Calculations on double perovskite Sr2YOsO6 with r2SCAN yield an energy separation to the next valence band of the same spin of 0.18 eV.
Calculations on the 99Ru Mössbauer spectrum of rhombohedral Sr7Ru6O21 in R3, No. 146 with r2SCAN yield a mean isomer shift δ with respect to metallic ruthenium of -0.09 mm/s.
Calculations on rhombohedral Li4PmTm3Te8 in R-3m, No. 166 with r²SCAN+rVV10 (remark: 4f levels left out) yield an E_above_hull of 5 meV atom⁻¹, a density of 6.27 g/cc and a ΔE_f with SOC of -1.493 eV atom⁻¹.
Calculations on cubic Ti2Ni in Fd-3m, No. 227 with r2SCAN yield a number of electrons per f.u. not assigned to any atom of 0.03.
Calculations on monoclinic AgCd3PS6 in Cc, No. 9 with HSE06 yield a computed band-gap energy of 2.6 eV.
With r2SCAN, we obtain for hexagonal HfCo4B in P6/mmm, No. 191 a Hf 5d PDOS at E_F (states/eV/Hf atom) of 0.43, a Co 3d PDOS at E_F (states/eV/Co atom) of 1.23 and a B 2p PDOS at E_F (states/eV/B atom) of 0.15.
With r2SCAN, we obtain for the 99Ru Mössbauer spectrum of tetragonal LaRu2Ga2 in I4/mmm, No. 139 a Ru Mössbauer shift δ (w.r.t. Ru metal) of -0.42 mm/s, a nuclear quadrupole coupling constant of ruthenium of 0.71 mm/s, a V_zz(Ru) of 9.13 ×10²¹ V/m² and an electric field gradient asymmetry η at the ruthenium nucleus of 0.00.
With r²SCAN+rVV10, we obtain for SrSb in P-62m a Sb 5s PDOS per atom integrated over occupied states of 1.8, a DOS-weighted average of E − E_F over occupied Sb 5s states of -8.79 eV, a Sb 5p PDOS per atom integrated over occupied states of 4.4 and a DOS-weighted average of E − E_F over occupied Sb 5p states of -1.86 eV.